First-principles data

Task: estimate the PET-OMat-S (machine-learned potential) result for FeCo3Si2 (C2/m) (C2/m order with 41% unlike pairs) (remark: doubtful).
Answer: ΔE relative to the C2/m ordered structure (47% unlike pairs) 53.58 meV per atom